Task: estimate the r²SCAN+rVV10, against HSE06's band edges result for nitrogen substituting for oxygen in cubic ruthenium(VIII) oxide.
Answer: min(ET − EV, EC − ET) for the deepest defect level 1.52 eV and donor level below the CBM 1.52 eV

Q: What does r²SCAN, against HSE06's band edges give for Ga on Ge's site in BaGeN2 (Pbca)?
A: The min(ET − EV, EC − ET) for the deepest defect level is 0.46 eV, the acceptor ionization energy is 0.46 eV, the classical capture barrier is 4.42 eV and the photon energy at the acceptor emission maximum is 2.87 eV.

Task: estimate the r²SCAN, against HSE06's band edges result for a copper interstitial defect in orthorhombic ordered Mg2.5Zn0.5N2 (Pmmn).
Answer: min(ET − EV, EC − ET) for the deepest defect level 0.49 eV

Q: What does r²SCAN, against HSE06's band edges give for P on S's site in monoclinic Cu2SiS3 (Cc)?
A: The min(ET − EV, EC − ET) for the deepest defect level is 1.15 eV and the depth of the impurity acceptor level above the top of the valence band is 1.15 eV.

Task: estimate the r²SCAN+rVV10, against HSE06's band edges result for a hydrogen interstitial defect in monoclinic Al2Sr3P4 (C2/c).
Answer: min(ET − EV, EC − ET) for the deepest defect level 0.83 eV, donor level below the CBM 1.13 eV, acceptor ionization energy 0.83 eV and ΔE_form(H_i, q = +1) at the VBM 0.36 eV

Task: estimate the r²SCAN+rVV10, against HSE06's band edges result for interstitial Al in In4As3P (Pmm2).
Answer: min(ET − EV, EC − ET) for the deepest defect level 0.07 eV

Q: What does r²SCAN, against HSE06's band edges give for a chlorine interstitial defect in monoclinic IrN2 (iridium pernitride) (P21/c)?
A: The min(ET − EV, EC − ET) for the deepest defect level is 0.11 eV.

Q: What does r²SCAN+rVV10, against HSE06's band edges give for interstitial H in spinel MgSc2Se4 (Fd-3m)?
A: The min(ET − EV, EC − ET) for the deepest defect level is 0.54 eV, the donor level below the CBM is 0.54 eV and the acceptor ionization energy is 1.48 eV.

Q: What does r²SCAN, against HSE06's band edges give for interstitial Mg in TbCuW2O8 (P-1) (remark: 4f levels left out)?
A: The min(ET − EV, EC − ET) for the deepest defect level is 1.02 eV.

Task: estimate the r²SCAN+rVV10, against HSE06's band edges result for boron substituting for silicon in monoclinic SiSeS (P21/c).
Answer: min(ET − EV, EC − ET) for the deepest defect level 1.02 eV and acceptor ionization energy 1.02 eV

Q: What does r²SCAN, against HSE06's band edges give for niobium substituting for molybdenum in orthorhombic yttrium molybdate (Pbcn)?
A: The min(ET − EV, EC − ET) for the deepest defect level is 2.06 eV and the acceptor ionization energy is 2.06 eV.

Q: What does r²SCAN, against HSE06's band edges give for sodium substituting for lutetium in monoclinic LuTaO4 (lutetium tantalate) (P2/c)?
A: The min(ET − EV, EC − ET) for the deepest defect level is 1.12 eV.

Task: estimate the r²SCAN+rVV10, against HSE06's band edges result for a hydrogen interstitial defect in monoclinic TiCu2Se3 (C2/m).
Answer: min(ET − EV, EC − ET) for the deepest defect level 0.16 eV, donor level below the CBM 0.16 eV, acceptor ionization energy 0.62 eV and ΔE_form(H_i, q = +1) at the VBM 1.30 eV

Task: estimate the r²SCAN+rVV10, against HSE06's band edges result for As on Se's site in Ag2SiSe3 (Cmc21).
Answer: min(ET − EV, EC − ET) for the deepest defect level 0.63 eV and depth of the impurity acceptor level above the top of the valence band 0.63 eV

Task: estimate the r²SCAN+rVV10, against HSE06's band edges result for an iron interstitial defect in tetragonal Bi3O2Se3 (I4/mmm).
Answer: min(ET − EV, EC − ET) for the deepest defect level 0.34 eV

Q: What does r²SCAN+rVV10, against HSE06's band edges give for an iron interstitial defect in cubic ordered Mg0.75Hg0.25Te (P-43m)?
A: The min(ET − EV, EC − ET) for the deepest defect level is 0.88 eV.